First-principles data

Formula, System, Method, Remark, "n_bb,broken per simulation cell"
initially clean amorphous HfO2 with 0.8 O atoms per nm² each replaced by 2 Br, lateral cell area of 1.20 nm², r²SCAN+rVV10, one patch of a glass that a learned potential made, 0.0